Formula  Symmetry  Method  Result  expt.
CaZnS2  Cmc21  HSE06  calculated least direct gap 3.70 eV  -
MoNbGaO$_{7}$  Cm, No. 8  r²SCAN+rVV10  calculated least direct gap 0.47 eV  -
NbRuLi$_{2}$O$_{6}$  R3, No. 146  HSE06  calculated least direct gap 2.46 eV  -
CaMgRh2O5  Pbam  r2SCAN  calculated least direct gap 1.50 eV  -
CaBr$_{2}$F$_{8}$  I422, No. 97  HSE06  calculated least direct gap 4.91 eV  -
HfZn$_{2}$O$_{4}$  P4$_{1}$22, No. 91  r2SCAN  calculated least direct gap 3.44 eV  -
ScMoB$_{2}$O$_{6}$  C2/c, No. 15  HSE06  calculated least direct gap 3.28 eV; calculated band gap with spin-orbit coupling 3.20 eV  -
Sr2LaCoO5  Pmma  r²SCAN+U  calculated least direct gap 1.41 eV  -
KTeF$_{5}$  Pbcm, No. 57  HSE06  calculated least direct gap 7.02 eV  -
Be$_{4}$LiP$_{3}$  Cm, No. 8  HSE06  calculated least direct gap 2.24 eV  -
Y$_{2}$Gd$_{2}$LaCaKO$_{5}$Cl$_{6}$  Cm, No. 8  HSE06  calculated least direct gap 1.14 eV  -
Be$_{2}$N$_{3}$O$_{9}$F  C2, No. 5  HSE06  calculated least direct gap 5.74 eV  -
MnLi$_{3}$O$_{4}$  Pmn2$_{1}$, No. 31  HSE06  calculated least direct gap 4.01 eV; density 2.80 g/cm³; energy above competing phases 45 meV/atom  -
CoSbO3  P21  r²SCAN+U+rVV10  calculated least direct gap 2.56 eV  -
Sn$_{2}$ScSbS$_{6}$  P$\bar{1}$, No. 2  HSE06+D3  calculated least direct gap 0.45 eV; calculated band gap with spin-orbit coupling 0.28 eV; density 4.42 g/cm³; energy above competing phases 92 meV/atom  -
SrZnNiO3  Cmcm  r²SCAN+U  calculated least direct gap 3.16 eV  -
NaOH·H$_{2}$O  C2/m, No. 12  HSE06  calculated least direct gap 5.92 eV  -
WVSrBaO$_{6}$  R$\bar{3}$m, No. 166  HSE06  calculated least direct gap 1.28 eV; density 7.19 g/cm³; energy above competing phases 5 meV/atom  -
Pt$_{2}$RbS$_{3}$  P$\bar{3}$m1, No. 164  HSEsol  calculated least direct gap 2.32 eV; density 6.60 g/cm³  -
TcTaSrKO$_{6}$  Cmmm, No. 65  HSE06  calculated least direct gap 3.01 eV  -
NbZr$_{2}$MgO$_{3}$N$_{3}$  R3, No. 146  HSE06  calculated least direct gap 3.93 eV; calculated band gap with spin-orbit coupling 3.67 eV  -
B$_{2}$SO$_{6}$  C2, No. 5  HSE06  calculated least direct gap 8.75 eV; density 2.99 g/cm³; energy above competing phases 89 meV/atom  -
SrCaS2  Pmmn  HSE06  calculated least direct gap 3.42 eV  -
Cr$_{2}$NiGeO$_{6}$  Pnma, No. 62  r²SCAN+U  calculated least direct gap 2.76 eV  -
Na11BiSn4O16  P2  HSE06  calculated least direct gap 1.80 eV; calculated band gap with spin-orbit coupling 1.73 eV  -
AlSc$_{2}$La$_{3}$O$_{9}$  P$\bar{1}$, No. 2  HSE06  calculated least direct gap 5.91 eV  -
YSr$_{2}$F$_{7}$  Cm, No. 8  r2SCAN  calculated least direct gap 7.61 eV  -
HgBe3O4  P1  r²SCAN+rVV10  calculated least direct gap 1.61 eV  -
LaKGe  Pnma, No. 62  HSE06  calculated least direct gap 1.04 eV; calculated band gap with spin-orbit coupling 1.04 eV  -
As$_{2}$O$_{3}$  Cc, No. 9  HSE06+D3  calculated least direct gap 5.32 eV; density 4.10 g/cm³; energy above competing phases 13 meV/atom  As2O3 (arsenolite, Fd-3m): density 3.87 g/cm³ (298 K, X-ray density); As2O3 (monoclinic, P21/c): band gap 4.0 eV
alpha-GeTe  R3m  HSE06  calculated least direct gap 0.81 eV; calculated band gap with spin-orbit coupling 0.60 eV  optical gap 0.8 eV (crystalline, approximate absorption edge, probably Burstein-shifted above the true gap)
PdSiS$_{3}$  C2/m, No. 12  HSE06  calculated least direct gap 2.60 eV  -